compound, symmetry, case, theory, remark, result
Y-doped antipolar orthorhombic Pbca ZrO₂ with 6.25% Y on the cation sites and 1.56% charge-compensating O vacancies on the O sites, -, "fully relaxed Zr₃₀Y₂O₆₃ supercell, one special quasi-random structure", HSE06 on r2SCAN+rVV10 geometries, not checked against measurements, computed band gap (counting any defect levels) 4.92 eV
Y–O bond cleavage in Y(OH)₂(H₂O)-OY(OH)₂(H₂O) (a cluster model of Y₂O₃) by HF together with H₃O⁺ in aqueous solution, -, "pathway with the new ligand coordinating to the metal first, 3 additional explicit waters, preformed etchant complex at 1 mol/L", ωB97M-V/C-PCM//B3LYP-D4, "this method missed its lab check; includes the metal's uptake of water; the metal may hold too few waters; forms with a further bridge, which can be much lower, were left out", "Gibbs free energy of association of the separated reactants into the reactant complex at 25 °C -218.5 kJ mol⁻¹; free energy of the Y–F bond-forming transition state TS1 relative to the isolated reactants at 25 °C -203.0 kJ mol⁻¹; Gibbs free energy at 25 °C of intermediate Int1 (after the metal binds a new ligand other than water, before bond cleavage) referenced to the infinitely separated reactants -240.5 kJ mol⁻¹; free energy at 25 °C of the second activated complex (2 hydrogen transfers) relative to the sum of the individual reactant free energies -193.8 kJ mol⁻¹; Gibbs free energy of the second intermediate (bond intact, new non-water ligand on the metal) relative to the separated reactants at 25 °C -195.8 kJ mol⁻¹; ΔG of the product complex vs. separated reactants (25 °C) -172.5 kJ mol⁻¹"
reaction Ti(CH3CH(CH3)O)(NH3)* → Ti(CH3CH(CH3)OH)(NH2)* on N/Ti-terminated TiN(100), -, -, r2SCAN+rVV10//rev-vdW-DF2, the same calculation in rev-vdW-DF2 missed its lab check; a reactant or product has no intact minimum, Ea from the adsorbed reactant 1.13 eV
wurtzite AlN with Zn on 8.33% of the cation sites and Si on 8.33% of the cation sites, -, "stress-free, one quasi-random Al40Zn4Si4N48 cell, single domain", PBEsol, not checked against measurements, second-order elastic constant C11 368 GPa; second-order elastic constant C12 135 GPa; second-order elastic constant C13 107 GPa; second-order elastic constant C33 352 GPa; second-order elastic constant C44 105 GPa
wurtzite AlN, P63mc, Pd on Al's site, DD-RSH-CAM, -, nearest-neighbor Pd-N distance (charge state +2) 1.95 Å; off-center displacement of Pd (charge state +2) 0.11 Å; nearest-neighbor Pd-N distance (charge state +1) 1.98 Å; off-center displacement of Pd (charge state +1) 0.08 Å; nearest-neighbor Pd-N distance (charge state 0) 2.07 Å; off-center displacement of Pd (charge state 0) 0.01 Å
"breaking of the Ge-Si bond in a cluster model of SiGe, GeH₃-SiH₃, on reaction with HF in the aqueous phase", -, "reactants plus 3 explicit H2O, etchant conc. 1 M, direct non-adduct route", LC-ωPBE-D3(BJ)/SMD//B3LYP-D4, this method missed its lab check; ωB97M-V's barriers for Ge and SiGe are far above those from measured etch rates, "effective activation Gibbs energy at 25 °C (maximum rise above the lowest preceding minimum, reactants included) 177.5 kJ mol⁻¹; log10 of the reaction rate per bond in 1/s from the Eyring equation at 25 °C with 1 M etchant -18.3"
low-density a-InGaZnO₄ model with ρ = 5.53 g·cm⁻³, -, "In atom (bonded to 6 O; 3.11 Å from the defect) at interstitial H (charge -1; as H on metal; nearest metals Zn at 1.8 Å, In at 1.9 Å, Zn at 2.5 Å, Ga at 2.8 Å and In at 3.1 Å)", r2SCAN, "such values missed their lab check, which had only other elements; a learned potential made the glass; usually not the lowest form at this charge", indium-115 quadrupolar coupling C_Q 237 MHz; η (EFG) 0.71
fcc Ir Σ3(112)[11̄0] symmetrical tilt grain boundary with Cu solute, -, solute coverage of one atom per 0.72 nm², RPBE, only its sign in r2SCAN was checked against measurements, "Rice-Wang change in cleavage work per impurity atom (negative when embrittling), impurity at its minimum-energy site on either cleaved surface -0.72 eV"
regular Al-O bond near the interface of amorphous Al2O3 on β-Ga2O3(-201), -, "1.7 Å into the amorphous Al2O3 from interface 1, total charge 0, reaction: among the atoms of Al-O + H2, a step that breaks Al-O and forms Al-H", RPBE, one path at one site in one model; an end point may not be fully relaxed; the path dips below its start; not checked against measurements, reaction energy (negative = exothermic) -0.02 eV
"amorphous SiO2 with 4.1 OH per nm², carrying the product of Ru(chd)(CO)3 → Ru(chd)(CO)2* + CO", -, "reaction Ru(chd)(CO)2* + H2 → Ru(chd)(CO)(H2)* + CO (with the co-reactant's H-H bond parted), supercell area 1.45 nm², p_gas = 10 Pa", transition-state theory on r2SCAN+rVV10, not checked against measurements; a higher saddle may lie on the way; one patch of a glass that a learned potential made; the precursor's own reaction is doubtful; the slab has a lower form, "log₁₀ of the net reaction rate per surface site (s⁻¹) at 150 °C, side reactions ignored -13.2; log₁₀ of the net reaction rate per surface site (s⁻¹) at 250 °C, side reactions ignored -10.0; log₁₀ of the net reaction rate per surface site (s⁻¹) at 350 °C, side reactions ignored -7.9; log₁₀ of the net reaction rate per surface site (s⁻¹) at 450 °C, side reactions ignored -6.3"
additional indium atom in the amorphous W₂N matrix, -, "atom relaxed after insertion at the largest voids, unweighted mean over sites", r2SCAN, a learned potential made the glass, "Bader charge of In at its equilibrium site 0.53 e; V_Bader(In) at the energy minimum 16.8 Å3; m_In at the local minimum 0.0 μB; shortest In–X distance (X = any atom), relaxed geometry 2.40 Å"
SiICH₃* on Si-terminated NbSi₂(101̄2), -, -, rev-vdW-DF2, "this method missed its lab check; some starts fell apart, so it may be short-lived", ΔEf [CH₄(g)/SiH₄(g)/HI(g)/H₂(g) reference] -1.36 eV
β-Ga₂O₃, C2/m, "Ga-site Mn, gallium site having 6 oxygen neighbours, mean distance 2.00 Å, excess of spin-up over spin-down worth 4 μB at charge 0 and 5 μB at charge -1", HSE06, "the host also self-traps holes; such barriers missed their lab check, and real ones can be far lower", "Marcus-theory energy barrier to hole capture, initial charge -1 0.68 eV"
clean Ru(0001) surface, -, "N atom (bonded to 2 H and C, and to Ru of the surface) of intact adsorbed tBuNH2, adsorbate coverage of 0.99 per nm²", r2SCAN ΔSCF on r2SCAN+rVV10 geometries, "its lab check passed, but had no case like this", Fermi-referenced N 1s XPS binding energy calibrated to a single measured peak 399.53 eV
a free-standing (001) film of 6 cation layers cut from tetragonal (P42/nmc) HfO2, -, "indexed on a 3.6 × 3.6 × 5.2 Å cell, with 1 HCl taken up on each face per 25 Å² cell", r2SCAN+rVV10, "not checked against measurements; the film left that phase as it relaxed, and what it became depends on the search; sensitive to the arrangement of H", "avg. Cl bond length (Cl CN = 2, higher-E_vac side) 2.61 Å; average net Bader charge of Cl with 2 cation neighbors at the face with the higher E_vac -0.65 e; avg. O bond length (O CN = 2, higher-E_vac side) 1.98 Å; average net Bader charge of O with 2 cation neighbors at the face with the higher E_vac -1.23 e; avg. O bond length (O CN = 3, higher-E_vac side) 2.07 Å; average net Bader charge of O with 3 cation neighbors at the face with the higher E_vac -1.29 e"
gas-phase dissociative ionization e⁻ + Cu(NH2)(acac) → Cu(NH2)⁺ + acac + 2 e⁻, -, acac: acetylacetonato, B2GP-PLYP-D3(BJ)//ωB97X-D3(BJ), not checked against measurements, reaction threshold energy from thermochemistry at 0 K 10.61 eV
an isolated pair of neutral Be and As atoms, -, "lowest electronic state found, relative to the separate atoms", scalar-relativistic Hartree-Fock, not checked against measurements, pair interaction energy at an interatomic distance of 0.8 Å 67.21 eV; pair interaction energy at an interatomic distance of 0.9 Å 44.81 eV; pair interaction energy at an interatomic distance of 1 Å 30.79 eV; pair interaction energy at an interatomic distance of 1.1 Å 21.35 eV; pair interaction energy at an interatomic distance of 1.2 Å 14.70 eV; pair interaction energy at an interatomic distance of 1.3 Å 10.05 eV
SiO2 on the polar faces of 4H-SiC, -, O atom (bonded to 1 C at 1.47 Å and 1 Si at 1.64 Å with an angle of 115°; bonded to the added C; 0.8 Å into the amorphous SiO2 from the interface at the Si face (0001) of 4H-SiC) at interstitial C (charge 0; 1.0 Å into the amorphous SiO2 from the interface at the Si face (0001) of 4H-SiC) in a stack, HSE06 ΔSCF, atoms' shifts narrowly missed their lab check; one small model of the interface; a bond of the stack has broken, O 1s chemical shift relative to the same atom in the absence of the defect -0.39 eV
gaseous NbF3Cl2, -, name: dichlorotrifluoroniobium, ωB97M-V//ωB97X-D3(BJ), not checked against measurements, ionisation energy (vertical) 12.62 eV; ionization energy (adiabatic) 10.90 eV; electron affinity (vertical) 2.01 eV; adiabatic electron affinity 2.90 eV; vertical detachment energy (VDE) of the anion 3.45 eV
zero-bias junction of FE HfO₂(001) (Pca2_1) with B-terminated TiB₂(0001) on both sides, -, "t = 8 cation planes, TiB₂ (AlB₂ type) strained to film, abrupt, single-domain, P relative to Fm-3m fluorite, planes numbered along +P", r2SCAN+rVV10, not checked against measurements, N(EF) in cation plane 1 0.053 per eV per cation; N(EF) in cation plane 2 0.0023 per eV per cation; N(EF) in cation plane 3 0.00012 per eV per cation; N(EF) in cation plane 4 1e-05 per eV per cation; N(EF) in cation plane 5 2.3e-05 per eV per cation; N(EF) in cation plane 6 0.00029 per eV per cation
the sublimation Mg2(thd)2(dmamp)2(s) → Mg2(thd)2(dmamp)2(g), -, "molecular crystal, space group P-1, 1 formula unit per primitive cell", r2SCAN-D4//rev-vdW-DF2, the same calculation in rev-vdW-DF2 missed its lab check on differences between like compounds, "electronic energy change on sublimation (no vibrational terms) 148.6 kJ mol⁻¹; subl. enthalpy (298 K, ΔE_static − 2RT approximation) 143.7 kJ mol⁻¹; DFT-D4 dispersion term in the electronic sublimation energy 115.4 kJ mol⁻¹"
cubic Pd₃In, Pm3̄m, geometry optimized at the r²SCAN level, r2SCAN with spin–orbit coupling + Boltzmann transport with a constant mean free path, the same calculation in r2SCAN missed its lab check; the mean Hall coefficient's sign depends on the scattering that is assumed, ordinary low-field Hall coefficient RH at 295 K (negative for electrons) 0.620 ×10⁻¹⁰ m³/C
Al(CH₃)BrCl adsorbed on the Al/Sc-terminated Al₃Sc(111) surface, -, -, rev-vdW-DF2, "some starts fell apart, so it may be short-lived", "ΔE_ZPE,ads 0 eV; q_ads (Bader) -0.86 e; adsorption-induced work function shift Δφ for a surface area of 1.16 nm² per adsorbate 0.14 eV; largest harmonic frequency of the adsorbed species 3019 cm^-1"
Al, Fm-3m, Ge on Al's site, PBEsol, this method missed its lab check, isotropic elastic dipole (positive for lattice expansion) 0.9 eV